First-principles data

[DFT-PBEsol] an SnS-type monolayer of Sn2SeTe (Sn and Se above, Sn and Te below), relaxed from a polar start (remark: not checked against measurements): effective charge per metal atom averaged over the polar displacement = 5.7 e
[DFT-PBEsol] monolayer SnGeSSe in the SnS structure (Ge, S above, Sn, Se below), structure relaxed starting from a polar configuration (remark: not checked against measurements): effective charge per metal atom averaged over the polar displacement = 4.5 e